Computed values

1. polar orthorhombic (Pca2_1) HfO$_2$, Al on 6.25% of cation sites, Si on 3.12% of cation sites, compensating O vacancies on 1.56% of O sites, stress-free, one quasi-random Hf29Al2SiO63 cell: r²SCAN+rVV10 (remark: not checked against measurements) calculated band gap (counting any defect levels) 4.3 eV
2. La,Si-codoped m-ZrO$_2$ (P21/c), 12.5% La and 6.25% Si per cation site, compensating V_O on 3.12% of O sites, stress-free, one quasi-random Zr26La4Si2O62 cell: HSE06 on r²SCAN+rVV10 geometries (remark: not checked against measurements) calculated band gap (counting any defect levels) 5.2 eV
3. Pca2₁ Hf$_{0.5}$Zr$_{0.5}$O$_2$ with 6.25% Ce on the cation sites, (111) film at -2% biaxial strain, one quasi-random Hf15Zr15Ce2O64 cell, uniform polarization reversal with oxygen crossing the cation planes, through Pbcm: HSE06 on r²SCAN+rVV10 geometries calculated band gap (at the transition state) 4.0 eV
4. monoclinic (P21/c) Hf0.5Zr0.5O2 with Gd on 12.5% of the cation sites, Ti on 6.25% of the cation sites and compensating vacancies on 3.12% of the O sites, stress-free, one quasi-random Hf13Zr13Gd4Ti2O62 cell: HSE06 on r²SCAN+rVV10 geometries (remark: not checked against measurements; 4f levels left out) calculated band gap (counting any defect levels) 4.6 eV
5. heterostructure of monolayer PtSe$_2$ on polar monolayer CuInP$_2$Se$_6$, √3×√3 on 1×1 cells, rotated by 30°, the polar layer strained to fit, the polar layer's dipole towards PtSe2, which lies on its side with the Cu: rev-vdW-DF2 (remark: not checked against measurements) calculated band gap 1.1 eV
6. layered hexagonal (held flat) GaN with Mg on 8.33% of the cation sites and Si on 8.33% of the cation sites, stress-free, one quasi-random Ga40Mg4Si4N48 cell: DFT-r2SCAN (remark: the same calculation in HSE06 missed its lab check) calculated band gap (counting any defect levels) 1.9 eV
7. 5-layer stack of GaS in AbbA BccB AbbA BccB AbbA stacking, sites lettered from the bottom, anions in capitals: HSE06 on r²SCAN+rVV10 geometries (remark: not checked against measurements) calculated band gap 2.5 eV
8. halite-type Ga$_{0.75}$Sc$_{0.25}$N with boron replacing 4.17% of the host cations, stress-free, one quasi-random Ga34Sc12B2N48 cell: DFT-r2SCAN (remark: the same calculation in HSE06 missed its lab check) calculated band gap (counting any defect levels) 2.2 eV
9. P21/c ZrO$_2$ with 6.25% of the cations replaced by Si, clamped to the polar phase's (001) plane at +1% biaxial strain, in its own lowest orientation, one quasi-random Zr30Si2O64 cell: DFT-r2SCAN (remark: not checked against measurements) calculated band gap (counting any defect levels) 4.3 eV
10. sphalerite-structure Ga$_{0.75}$Sc$_{0.25}$N substituted with oxygen on 6.25% of the anion sites and compensating metal vacancies on 2.08% of the cation sites, stress-free, one quasi-random Ga35Sc12N45O3 cell: DFT-PBEsol (remark: the same calculation in HSE06 missed its lab check) calculated band gap (counting any defect levels) 1.5 eV
11. RP-structured Ba$_2$HfO$_4$, (001) film at +2% biaxial strain, space group P42/ncm: DFT (LDA) (remark: not checked against measurements; functionals give different space groups) calculated band gap 3.2 eV
12. Hf$_{0.5}$Zr$_{0.5}$O$_2$:Co (3.12 cat%) in the monoclinic P21/c phase with compensating V_O on 1.56% of sites, stress-free, one quasi-random Zr16Hf15CoO63 cell: DFT-HSE06 (remark: not checked against measurements) calculated band gap (counting any defect levels) 4.6 eV
13. lutetium and niobium co-doped Hf$_{0.5}$Zr$_{0.5}$O$_2$, antipolar orthorhombic phase (Pbca), at 12.5% and 12.5% of cation sites, respectively, stress-free, one quasi-random Hf12Zr12Lu4Nb4O64 cell: HSE06 on r²SCAN+rVV10 geometries (remark: not checked against measurements) calculated band gap (counting any defect levels) 4.5 eV
14. Sc-doped wurtzite GaN with Sc on 16.7% of cation sites, (0001) film at +1% biaxial strain, one quasi-random Ga40Sc8N48 cell: DFT-r2SCAN (remark: the same calculation in HSE06 missed its lab check) calculated band gap (counting any defect levels) 2.6 eV
15. tetragonal (P42/nmc) Hf0.5Zr0.5O2 with La on 6.25% of the cation sites, Sc on 6.25% of the cation sites and compensating vacancies on 3.12% of the O sites, stress-free, one quasi-random Hf14Zr14La2Sc2O62 cell: HSE06 on r²SCAN+rVV10 geometries (remark: not checked against measurements) calculated band gap (counting any defect levels) 5.5 eV
16. Ga/Y co-substituted wurtzite AlN with cation-site fractions of 8.33% Ga and 8.33% Y, stress-free, one quasi-random Al40Ga4Y4N48 cell: DFT-HSE06 (remark: this method missed its lab check) calculated band gap (counting any defect levels) 4.7 eV
17. perovskite CaTiO$_3$:Zr (3 Zr_Ti per 8 f.u.), one quasi-random cell, stress-free, space group P1: r²SCAN+rVV10 (remark: not checked against measurements) calculated band gap 3.0 eV
18. Ca/Sn co-substituted wurtzite AlN with cation-site fractions of 16.7% Ca and 16.7% Sn, stress-free, one quasi-random Al32Ca8Sn8N48 cell: DFT-HSE06 (remark: this method missed its lab check) calculated band gap (counting any defect levels) 2.2 eV
19. Ruddlesden-Popper Sr2TiO4 with 1 Sn for Ti in 4 formula units, stress-free, space group P4/m: HSE06 on r²SCAN+rVV10 geometries (remark: not checked against measurements) calculated band gap 3.5 eV
20. TiO$_2$ in the anatase structure with 1 interstitial Mg accompanying 1 Mg-for-Ti substitution per 8 formula units, lowest arrangement found, stress-free, space group P1: DD-PBE0 on r²SCAN+rVV10 geometries (remark: not checked against measurements) calculated band gap 3.6 eV
21. monoclinic (P21/c) Hf0.5Zr0.5O2 with Mo on 12.5% of the cation sites and compensating vacancies on 6.25% of the cation sites, stress-free, one quasi-random Zr14Hf12Mo4O64 cell: HSE06 on r²SCAN+rVV10 geometries (remark: not checked against measurements) calculated band gap (counting any defect levels) 3.0 eV
22. monolayer H-MoTe2 on a polar monolayer of CuInP2S6, √3×√3 on 1×1 cells, rotated by 30°, the polar layer strained to fit, the polar layer's dipole away from H-MoTe2, which lies on its side without the Cu: HSE06 on r²SCAN+rVV10 geometries (remark: not checked against measurements) calculated band gap 1.0 eV
23. m-phase HfO$_2$ (P21/c) containing lanthanum at 6.25% and tantalum at 6.25% of all cations, clamped to the polar phase's (001) plane at +2% biaxial strain, in its own lowest orientation, one quasi-random Hf28La2Ta2O64 cell: r²SCAN+rVV10 (remark: not checked against measurements) calculated band gap (counting any defect levels) 4.1 eV
24. rutile polymorph of TiO$_2$, (101) film clamped to the lattice of SnO2, space group Pc: DD-PBE0 on r²SCAN+rVV10 geometries (remark: not checked against measurements) calculated band gap 3.4 eV
25. (In, Sb) co-doped anatase TiO$_2$ (4 In_Ti + 4 Sb_Ti in 8 f.u.), lowest arrangement found, stress-free, space group I-4m2: DFT-PBEsol (remark: not checked against measurements) calculated band gap 1.1 eV
26. Hf$_{0.5}$Zr$_{0.5}$O$_2$ in the tetragonal P42/nmc structure with Be replacing 6.25% of the cations, charge-balanced by vacancies on 3.12% of the O sites, stress-free, one quasi-random Hf15Zr15Be2O62 cell: HSE06 on r²SCAN+rVV10 geometries (remark: not checked against measurements) calculated band gap (counting any defect levels) 5.8 eV
27. polar orthorhombic (Pca21) Hf0.5Zr0.5O2 with Ca on 3.12% of the cation sites and compensating vacancies on 1.56% of the O sites, clamped to the polar phase's (111) plane at -1% biaxial strain, in its own lowest orientation, one quasi-random Zr16Hf15CaO63 cell: DFT-PBEsol (remark: not checked against measurements) calculated band gap (counting any defect levels) 3.6 eV
28. Ga-doped wurtzite Al$_{0.67}$Sc$_{0.33}$N with Ga on 33.3% of cation sites, stress-free, one quasi-random Sc16Al16Ga16N48 cell: HSE06 on r²SCAN+rVV10 geometries (remark: this method missed its lab check) calculated band gap (counting any defect levels) 4.3 eV
29. Pca2₁ ZrO$_2$ with 6.25% Ti on the cation sites, (111) film at +3% biaxial strain, one quasi-random Zr30Ti2O64 cell: DFT (LDA) (remark: not checked against measurements; the polar phase is strongly distorted) calculated band gap (counting any defect levels) 3.0 eV
30. polar Pca2₁ phase of ZrO$_2$ with 6.25 cat.% Sr and compensating vacancies on 3.12% of O sites, stress-free, one quasi-random Zr30Sr2O62 cell: DFT-HSE06 (remark: not checked against measurements) calculated band gap (counting any defect levels) 5.1 eV
31. SrTiO$_3$ perovskite with 2 Sc on Ti sites and 1 oxygen vacancy per 4 f.u., lowest arrangement found, stress-free, space group Cm: DD-PBE0 on r²SCAN+rVV10 geometries (remark: not checked against measurements) calculated band gap 5.0 eV
32. Al,F-codoped monoclinic HfO$_2$ (P21/c) with Al on 12.5% of cation sites and F on 6.25% of anion sites, stress-free, one quasi-random Hf28Al4O60F4 cell: DFT-HSE06 (remark: not checked against measurements) calculated band gap (counting any defect levels) 5.9 eV